r2SCAN run on monoclinic As2S3SbSc6 in C2/m finished: average Bader volume of Sc = 11.2 Å3, average Bader volume of Sb = 33.8 Å3, average Bader volume of As = 29.5 Å3, average Bader volume of S = 26.4 Å3
r2SCAN run on Ti3PdIn2 in P4/mmm finished: average Bader volume of Ti = 12.7 Å3, average Bader volume of Pd = 21.4 Å3, average Bader volume of In = 24.3 Å3
r2SCAN+U+rVV10 run on CoFeCl4 in P-42c finished: average Bader volume of Co = 12.8 Å3, average Bader volume of Fe = 13.4 Å3, average Bader volume of Cl = 30.3 Å3
r2SCAN+rVV10 run on K3Ca2PaTe6 in C2/m finished: average Bader volume of K = 22.4 Å3, average Bader volume of Ca = 14.9 Å3, average Bader volume of Pa = 22.2 Å3, average Bader volume of Te = 51.8 Å3
r2SCAN+U run on orthorhombic Ag3CuF8 in C222 finished: average Bader volume of Ag = 16.5 Å3, average Bader volume of Cu = 9.2 Å3, average Bader volume of F = 15.3 Å3
r2SCAN run on Nb4Fe5Zn in P4/mmm finished: average Bader volume of Nb = 14.5 Å3, average Bader volume of Fe = 14.1 Å3, average Bader volume of Zn = 13.1 Å3
r2SCAN run on Gd3Os in Pnma finished: average Bader volume of Gd = 24.3 Å3, average Bader volume of Os = 36.4 Å3
r2SCAN run on monoclinic C3Mo2Sm2 in C2/m finished: average Bader volume of Sm = 18.0 Å3, average Bader volume of Mo = 16.2 Å3, average Bader volume of C = 13.6 Å3
r2SCAN+U run on tetragonal O6Sr2TaTi in P4/mmm finished: average Bader volume of Sr = 16.1 Å3, average Bader volume of Ti = 7.3 Å3, average Bader volume of Ta = 9.1 Å3, average Bader volume of O = 13.0 Å3
r2SCAN run on ZrNi in Pmma finished: average Bader volume of Zr = 14.9 Å3, average Bader volume of Ni = 18.1 Å3
r2SCAN run on monoclinic Au4Bi2Ge in P21/m finished: average Bader volume of Au = 23.4 Å3, average Bader volume of Ge = 16.9 Å3, average Bader volume of Bi = 25.2 Å3
r2SCAN run on rhombohedral B2Na2O6Sn in R-3 finished: average Bader volume of Na = 8.1 Å3, average Bader volume of Sn = 9.7 Å3, average Bader volume of B = 1.6 Å3, average Bader volume of O = 14.9 Å3